compound & case & theory & remark & activation energy from the adsorbed state [eV] & TS energy vs. separated reactants [eV] & reverse activation energy [eV] & overall barrier height, largest energy difference between any state and a later, higher one [eV] \\
\hline
2×1-reconstructed Ge(001), otherwise H-terminated & reaction GeH3C4H9(g) → GeH2C4H9* + H* (dissociative adsorption) at the two atoms of one dimer (bare Ge and bare Ge), surface cell area 2.56 nm² & HSE06-D3(BJ)//r2SCAN+rVV10 with a ωB97M-V cluster correction & r2SCAN+rVV10 missed its lab check on barriers & 0.65 & -0.01 & 2.13 & 0.65 \\